Calculated properties

With LAK on r2SCAN geometries, we obtain for an O atom (bonded to 2 Ga and 1 Zn; 2.28 Å from the defect) at an O vacancy holding one H (charge -1; as H on metal; the missing O was bonded to 2 Ga and 1 Zn; nearest metals Zn at 1.4 Å, Ga at 1.4 Å, Ga at 2.0 Å, Zn at 3.4 Å and Zn at 3.7 Å) in amorphous InGaZnO4 (cooled at 3 K/ps) (remark: such values missed their lab check; a learned potential made the glass; it may ionize in a larger cell; metals trap two of the electrons, and in HSE06 such forms are almost never as stable as charge +1) a nuclear quadrupole coupling constant C_Q of ¹⁷O of -6.12 MHz.